Computed values

formula; symmetry; case; method; remark; result; expt.
BeAl; P-6m2; -; DFT (r2SCAN); -; "N(E) within ~0.2 eV of E_F 0.370 states/eV per atom; average electron speed at the Fermi level 12.37 10⁵ m/s"; -
Ti2PN; P4/mmm; at a pressure of 9 GPa; DFT (LDA); -; "N(E) within ~0.2 eV of E_F 0.539 states/eV per atom; average electron speed at the Fermi level 5.381 10⁵ m/s"; -
AuGaSe2; P3m1; -; PBE+D3(BJ); -; "N(E) within ~0.2 eV of E_F 0.370 states/eV per atom; average electron speed at the Fermi level 2.629 10⁵ m/s"; -
Al2Te3 (aluminum telluride); P-3m1; -; LAK; -; N(E) within ~0.2 eV of E_F 0.273 states/eV per atom; -
BiRuO3; R3c; -; WC; -; N(E) within ~0.2 eV of E_F 0.697 states/eV per atom; -
NbTa2O6; P-3m1; (0001) in-plane biaxial strain of +2.4%; DFT (PBE); -; "N(E) within ~0.2 eV of E_F 0.491 states/eV per atom; strain energy per atom 11.90 meV/atom; half-trace of the in-plane stress tensor (compression negative) 7.608 GPa"; -
CrFeCo2N4; Cm; -; DFT (r2SCAN); -; N(E) within ~0.2 eV of E_F 0.684 states/eV per atom; -
Hg2Sb2Te5; P-3m1; (0001) in-plane biaxial strain of +2%; DFT (LDA); doubtful; N(E) within ~0.2 eV of E_F 0.236 states/eV per atom; -
Pd3Pt2NiSi3; Pm; -; DFT (r2SCAN); -; N(E) within ~0.2 eV of E_F 0.206 states/eV per atom; -
Ti6GaPb; P-6m2; -; DFT (r2SCAN); doubtful; N(E) within ~0.2 eV of E_F 0.719 states/eV per atom; -
IrPt2PdSi4; Pm; under uniaxial strain of -1% in the [010] direction; DFT (PBEsol); -; "N(E) within ~0.2 eV of E_F 0.238 states/eV per atom; strain energy per atom 0.691 meV/atom; longitudinal stress in uniaxial tension (+) or compression (−) -1.477 GPa"; -
W7Mo; P-4m2; under uniaxial strain of +3% in the [110] direction; DFT (r2SCAN); -; "N(E) within ~0.2 eV of E_F 0.321 states/eV per atom; strain energy per atom 13.06 meV/atom; longitudinal stress in uniaxial tension (+) or compression (−) 8.533 GPa"; -
HfZr2Nb2N5; R3m; -0.5% uniaxial strain along [0001]; DFT (PBE); -; "N(E) within ~0.2 eV of E_F 0.362 states/eV per atom; strain energy per atom 0.283 meV/atom; longitudinal stress in uniaxial tension (+) or compression (−) -1.427 GPa"; -
simple cubic bismuth; Pm-3m; -; SCAN; -; "N(E) within ~0.2 eV of E_F 0.507 states/eV per atom; average electron speed at the Fermi level 17.85 10⁵ m/s"; -
AlB2; P6/mmm; -3% biaxial strain in the (0001) plane; AM05; -; N(E) within ~0.2 eV of E_F 0.126 states/eV per atom; -
PtNiGeSi; Pm; -2% biaxial strain in the (100) plane; DFT (PBEsol); -; "N(E) within ~0.2 eV of E_F 0.244 states/eV per atom; half-trace of the in-plane stress tensor (compression negative) -5.165 GPa"; -
BiTiO3; R-3c; -; DFT (PBEsol); -; N(E) within ~0.2 eV of E_F 0.428 states/eV per atom; -
InGaAl2Se6; P-3m1; -; DFT (LDA); -; N(E) within ~0.2 eV of E_F 0.371 states/eV per atom; -
FeCo2Pd; C2/m; -; DFT (r2SCAN); -; "N(E) within ~0.2 eV of E_F 0.685 states/eV per atom; average electron speed at the Fermi level 4.143 10⁵ m/s; spin polarization near E_F -61.65 %; max. atomic spin moment m_s 3.103 μ_B"; -
Si4C3Ge; Pm; (001) in-plane biaxial strain of -1%; DFT (LDA); -; N(E) within ~0.2 eV of E_F 0.119 states/eV per atom; -
TaWS2Se2; P-6m2; -; DFT (r2SCAN); -; N(E) within ~0.2 eV of E_F 0.414 states/eV per atom; -
Mo2RuCu; P4mm; -; DFT (LDA); -; "N(E) within ~0.2 eV of E_F 1.018 states/eV per atom; average electron speed at the Fermi level 2.594 10⁵ m/s"; -
rock-salt nickel(II) oxide; -; -; DFT (PBE); not the ground state; "N(E) within ~0.2 eV of E_F 0.657 states/eV per atom; average electron speed at the Fermi level 3.456 10⁵ m/s; spin polarization near E_F -1.69 %; max. atomic spin moment m_s 1.292 μ_B"; ordered moment 1.77 μB (for Ni)
Hf3TiN4; Pm-3m; under uniaxial strain of -1.2% in the [111] direction; WC; -; N(E) within ~0.2 eV of E_F 0.357 states/eV per atom; -